Nb6AlSn (Pm-3) | WC (remark: doubtful: it includes the strain energy of another functional's geometry) | energy of mixing ΔE_mix (reference states: Nb3Al and Nb3Sn, both in space group Pm-3n) 7.462 meV per atom
orthorhombic Zn5Rh5Sr2 (Pmmm, no. 47), V_{Sr}⁰ defect (next to 12 Rh and 6 Zn), 24-atom cell | r²SCAN | density of electronic states g(E) within roughly 0.4 eV on either side of the Fermi level 0.667 states/eV per atom
(11-20)-oriented hexagonal CdBaOS surface (P63mc, no. 186), 8.3 Å film | GGA-PBEsol | ionization potential 4.60 eV
tetragonal AuMoV2 (P4/mmm, no. 123) | PET-OMat-S (machine-learned potential) | bulk modulus B0 182 GPa
scheelite-type WBaO4, Er_{W} defect, 1 in 4 | HSE | calculated gap between the highest occupied and lowest unoccupied levels 2.065 eV | total magnetic moment per cell 6 μB | largest local magnetic moment (spin contribution) 3.052 μB
Zr8OsRu (P-1) | r²SCAN | E_f -0.27 eV per atom
tetragonal Ru2SrSiP (I4mm, no. 107), Cu_{Ru} defect, 1 in 10 | r²SCAN | density of electronic states g(E) within roughly 0.4 eV on either side of the Fermi level 0.352 states/eV per atom
(1 0 0)-oriented tetragonal Sc5SiSe4 surface (I4/m, no. 87), 17.1 Å film | optB88-vdW | density of electronic states g(E) within roughly 0.2 eV on either side of the Fermi level 0.504 states/eV per atom
trigonal SnZr2S6 (P-3m1, no. 164), Sn_{S}⁰ defect (site 2 of 3), 36-atom cell | B3PW91 (remark: doubtful) | calculated widest band gap in the vicinity of the Fermi level 0.919 eV | calculated gap between the highest occupied and lowest unoccupied levels 0.919 eV
(0 1 0)-oriented monoclinic Pd2AsTe surface (P21/c, no. 14), 6.4 Å film | r²SCAN | surface energy 0.64 J m-2
rhombohedral ZnCd3S4 (R3m, no. 160), In_{Zn} defect, 1 in 4 | r²SCAN | lattice parameter along the a axis 4.110 Å | c lattice constant 40.16 Å | average nearest-neighbor distance at the 4-coordinate dopant site 2.604 Å | relative variation of the volume per atom 2.526 %
Y2Sb (P4/nmm), (100) surface, 11.0 Å film | HSE | work function 3.31 eV
(0 1 0)-oriented monoclinic Ga2InPSb2 surface (Cm, no. 8), 6.4 Å film | LDA | electron affinity (EA) 4.67 eV
monoclinic Al3Ta2Hf4C3 (C2/c, no. 15), V_{C}⁰ defect (site 1 of 2), 24-atom cell, from the pure elements | SevenNet-0 (machine-learned potential) | formation energy 2.88 eV
Sr2Cu3O5 (Cmmm), C substituting for O (site 1 of 3), 5% C | HSE (remark: doubtful: this method may have relaxed the cell to another structure than the given one) | density of electronic states g(E) within roughly 0.4 eV on either side of the Fermi level 0.155 states/eV per atom
tetragonal Ga3ZnTi12 (P4/mmm, no. 123), Ge_{Ga} defect (site 2 of 2), 1 in 6 | HSE | energy of substitution -0.41 eV
trigonal Al6P5Sb (P3m1, no. 156), S_{P} defect (site 5 of 5), 1 in 15 | GGA-PBEsol | density of electronic states g(E) within roughly 0.4 eV on either side of the Fermi level 0.123 states/eV per atom
AlSiCN (P3m1), (11-20) surface, 7.7 Å film | WC | electron affinity (EA) 3.28 eV
rhombohedral RuLa2SrO6 (R-3, no. 148), Cl_{O} defect, 1 in 24 | GW (G0W0@r²SCAN) (remark: doubtful) | calculated widest band gap in the vicinity of the Fermi level 1.233 eV | calculated gap between the highest occupied and lowest unoccupied levels 1.233 eV
Pb6SSe3Te2 (C2/m), neutral Pb interstitial, 36-atom cell | HSE | calculated widest band gap in the vicinity of the Fermi level 0.353 eV | calculated gap between the highest occupied and lowest unoccupied levels 0.353 eV
NbWPd2Si2 (P21/m), Pt substituting for Pd (site 1 of 2), 1 in 8 | MS-PBEl | density of electronic states g(E) within roughly 0.4 eV on either side of the Fermi level 0.478 states/eV per atom
monoclinic Mo3NbS7Se (Pm, no. 6), Cr_{Mo} defect (next to 6 S), 1 in 6 | r²SCAN+D3(BJ) | energy of substitution 0.89 eV
trigonal NbZr2Hf2S10 (P3m1, no. 156), V_{Hf}⁰ defect (site 1 of 2), 45-atom cell | OFR2 (remark: doubtful: the cells may differ in a second way, such as a distortion that only some of them made, so their differences needn't come from the stated change) | density of electronic states g(E) within roughly 0.4 eV on either side of the Fermi level 0.172 states/eV per atom
monoclinic Cu2Pd5Hf (C2/m, no. 12), V_{Hf}⁰ defect, 32-atom cell | LDA | density of electronic states g(E) within roughly 0.4 eV on either side of the Fermi level 0.778 states/eV per atom
Y4ZrN5 (I4/m), neutral Zr-on-Y antisite, 30-atom cell, from the pure elements | r²SCAN+SOC (remark: doubtful: it includes the strain energy of another functional's geometry) | formation energy 0.23 eV
(0 0 1)-oriented monoclinic Ga3Ni2Ca2 surface (C2/m, no. 12), 12.3 Å film | GGA-PBEsol | density of electronic states g(E) within roughly 0.2 eV on either side of the Fermi level 0.486 states/eV per atom
monoclinic Ni2TaS3 (P21/m, no. 11), two-dimensional (2D) nanosheet, 1 layer | r²SCAN+D3(BJ) | density of electronic states g(E) within roughly 0.2 eV on either side of the Fermi level 0.740 states/eV per atom
monoclinic V2CaO6 (C2/c, no. 15) | r²SCAN | volume 16.0 Å3/atom
tetragonal Cu3Ag7 (P4/mmm, no. 123) | PET-MAD-S 1.6 (machine-learned potential) | E_f 0.04 eV per atom
La2Ni4GeP3 (P4mm), neutral La vacancy (next to 4 Ge, 4 La, 8 Ni and 6 P), 30-atom cell, from the pure elements | vdW-DF-cx (remark: doubtful: it includes the strain energy of another functional's geometry) | formation energy 4.92 eV
orthorhombic HfSbTe (Immm, no. 71) | r²SCAN | density of electronic states g(E) within roughly 0.2 eV on either side of the Fermi level 0.170 states/eV per atom
monoclinic AlCoSi (P21/m, no. 11), Si_{Co}⁰ defect, 36-atom cell | HSE | density of electronic states g(E) within roughly 0.4 eV on either side of the Fermi level 0.300 states/eV per atom